Calculated properties

compound & space group & method & calculated lowest direct bandgap [eV] & calculated E$_g$^SOC [eV] \\
\hline
KSeF5 & Pnma, #62 & DFT-HSE06 & 6.26 & 6.25 \\